DFT results

Calculations on a (11-20) slab of CuGePSe in R3m, no. 160 (17.3 Å film) with DFT (LDA) (remark: doubtful: it includes the strain energy of another functional's geometry) yield a surface energy per unit area of 0.69 J/m2. Calculations on a (110) slab of Ta2Se3 in P2_1/m, no. 11 (11.9 Å film) with DFT-r2SCAN yield a surface energy per unit area of 1.18 J/m2. Calculations on a (0001) slab of CuAg3 in P6_3/mmc, no. 194 (9.1 Å film) with DFT-r2SCAN yield a surface energy per unit area of 0.96 J/m2. With DFT-PBEsol, we obtain for a (100) slab of SnAu2SrS4 in I222, no. 23 (12.9 Å film) a surface energy per unit area of 0.46 J/m2. Calculations on a (11-20) slab of Bi2CaLi2Na2 in R-3m, no. 166 (4.9 Å film) with DFT-r2SCAN yield a surface energy per unit area of 0.48 J/m2. Calculations on a (110) slab of NbVO4 in C2/m, no. 12 (3.7 Å film) with r²SCAN+D3(BJ)-ATM (remark: doubtful: it includes the strain energy of another functional's geometry) yield a surface energy per unit area of 0.86 J/m2. Calculations on a (110) slab of Cu2Hf in I4/mmm, no. 139 (11.5 Å film) with DFT-r2SCAN yield a surface energy per unit area of 1.62 J/m2. Calculations on a (100) slab of Ni2PdCoFe2 in C2/m, no. 12 (3.8 Å film) with MACE-MPA-0 (machine-learned potential) yield a surface energy per unit area of 2.03 J/m2. With DFT-HSE06, we obtain for a (110) slab of InCuPtHf in F-43m, no. 216 (4.6 Å film) (remark: doubtful: it includes the strain energy of another functional's geometry) a surface energy per unit area of 1.50 J/m2. Calculations on a (11-20) slab of calcium metagermanate (CaGeO3) in R-3, no. 148 (5.2 Å film) with DFT (LDA) (remark: doubtful: it includes the strain energy of another functional's geometry) yield a surface energy per unit area of 1.16 J/m2. Calculations on a (100) slab of Zn3Zr2 in Fdd2, no. 43 (4.6 Å film) with DFT-r2SCAN yield a surface energy per unit area of 1.66 J/m2. Calculations on a (100) slab of SnTi3C in P4/mbm, no. 127 (8.9 Å film) with DFT (LDA) (remark: doubtful: it includes the strain energy of another functional's geometry) yield a surface energy per unit area of 2.33 J/m2. Calculations on a (100) slab of GaLa5Se4 in I4/m, no. 87 (19.2 Å film) with HISS (remark: doubtful: it includes the strain energy of another functional's geometry) yield a surface energy per unit area of 0.88 J/m2. With DFT-HSE06, we obtain for a (001) slab of AlMnSi in P4/nmm, no. 129 (17.1 Å film) (remark: doubtful: it includes the strain energy of another functional's geometry) a surface energy per unit area of 1.33 J/m2. Calculations on a (11-20) slab of barium nitride hydride (Ba2NH) in P-3m1, no. 164 (5.8 Å film) with DFT (LDA) (remark: doubtful: it includes the strain energy of another functional's geometry) yield a surface energy per unit area of 0.81 J/m2. With HISS, we obtain for the (11-20) surface of GaAlBi2 in R3m (4.5 Å film) (remark: doubtful: it includes the strain energy of another functional's geometry) a surface energy per unit area of 0.38 J/m2. Calculations on a (10-10) slab of Ni3Pt2Co in P-3m1, no. 164 (9.1 Å film) with EAM (force field) yield a surface energy per unit area of 2.37 J/m2. Calculations on a (100) slab of Sn6In5 in C2/m, no. 12 (9.1 Å film) with DFT-r2SCAN yield a surface energy per unit area of 0.44 J/m2. With PET-OMAD-S (machine-learned potential), we obtain for the (11-20) surface of KAuCl2 in P63/mmc (5.0 Å film) a surface energy per unit area of 0.07 J/m2. With AM05, we obtain for the (100) surface of LaZrSi in P4/nmm (4.3 Å film) (remark: doubtful: it includes the strain energy of another functional's geometry) a surface energy per unit area of 1.35 J/m2. Calculations on a (110) slab of Al7Ag3 in C2/m, no. 12 (8.7 Å film) with DFT-PBEsol yield a surface energy per unit area of 0.97 J/m2. Calculations on a (10-11) slab of Ti6NO in P-31c, no. 163 (8.0 Å film) with DFT-PBEsol yield a surface energy per unit area of 2.41 J/m2. Calculations on a (11-20) slab of η-Ti3N2 (8.9 Å film) with PET-MAD-S 1.6 (machine-learned potential) yield a surface energy per unit area of 2.90 J/m2. With DFT-r2SCAN, we obtain for a (11-20) slab of AlInO3 in R3c, no. 161 (10.3 Å film) a surface energy per unit area of 1.52 J/m2. Calculations on the (0001) surface of Pd3In in P63/mmc (20.4 Å film) with DFT-PBEsol yield a surface energy per unit area of 1.43 J/m2. Calculations on a (001) slab of GaNa5Ge2 in P2_1/m, no. 11 (8.1 Å film) with HISS (remark: doubtful: it includes the strain energy of another functional's geometry) yield a surface energy per unit area of 0.28 J/m2. With PET-MAD-S 1.6 (machine-learned potential), we obtain for a (10-11) slab of Pd3S2 in R32, no. 155 (17.5 Å film) a surface energy per unit area of 0.57 J/m2. With DFT-PBEsol, we obtain for a (0001) slab of Cu3Si2 in R-3m, no. 166 (9.8 Å film) a surface energy per unit area of 1.82 J/m2. With DFT-r2SCAN, we obtain for the (110) surface of ScZrRu2 in Fm-3m (9.0 Å film) a surface energy per unit area of 2.35 J/m2. With r²SCAN+SOC, we obtain for a (100) slab of In3Pd2Mg2 in C2/m, no. 12 (9.1 Å film) (remark: doubtful: it includes the strain energy of another functional's geometry) a surface energy per unit area of 0.91 J/m2. Calculations on the (110) surface of IrRh4Al5 in P4/mmm (8.4 Å film) with DFT-HSE06 (remark: doubtful: it includes the strain energy of another functional's geometry) yield a surface energy per unit area of 2.13 J/m2. Calculations on a (100) slab of germanium dioxide (GeO2) in Pnma, no. 62 (4.8 Å film) with DFT-r2SCAN yield a surface energy per unit area of 1.00 J/m2.